At the DD-PBE0 on HSE06 geometries level, Cl on C's site next to Mg on Si's site in 4H-SiC (P63mc) (4H polytype, charge 0, spin 1/2, on the hexagonal site of C and the quasi-cubic site of Si, about C1 symmetry, nucleus: Si with 4 C at 1.88 to 1.89 Å and 1 Si at 2.61 Å, 2.61 Å from the atom with the most spin) shows a Voronoi atomic spin population ρ of 0.055 electrons.
At the PBEsol on HSE06 geometries level, Cd on Ga's site next to O on P's site in zinc-blende GaP (F-43m) (charge -1, spin 1/2, about C3v symmetry, nucleus: Ga with 4 P at 2.36 to 2.37 Å, 3.99 Å from the atom with the most spin, mean of 3 alike) (remark: this charge is never the stable one; probably depends on the cell's size) shows a Voronoi atomic spin population ρ of 0.007 electrons.
According to DD-PBE0 on HSE06 geometries, a zirconium–zirconium defect pair (Zr$_\text{Hf}$–Zr$_\text{Hf}$) in ferroelectric orthorhombic HfO$_{2}$ (charge -1, spin 1/2, about C1 symmetry, nucleus: Hf with 7 O at 2.06 to 2.23 Å, 3.51 Å from the atom with the most spin) (remark: the electron may be partly the host's own) has a Voronoi atomic spin population ρ of 0.014 electrons.
At the PBEsol on HSE06 geometries level, a boron–selenium defect pair (B$_\text{Si}$–Se$_\text{Si}$) in diamond cubic Si (charge 0, spin 1/2, about Cs symmetry, nucleus: Si with 4 Si at 2.36 Å, 5.85 Å from the atom with the most spin, mean of 4 alike) (remark: probably depends on the cell's size) shows a Voronoi atomic spin population ρ of 0.006 electrons.